Calculated properties

a single Pd adatom on 4H-SiC(0001), with one H on each top Si atom | transition-state theory on PBEsol with r²SCAN+rVV10's prefactor (remark: the same calculation in r2SCAN+rVV10 missed its lab check on barriers; only a scale, as the barrier is under 3 kT) | rate per path of hopping in the easiest direction (250 °C) 1.7e+11 s⁻¹ | rate per path of hopping in the easiest direction (400 °C) 3e+11 s⁻¹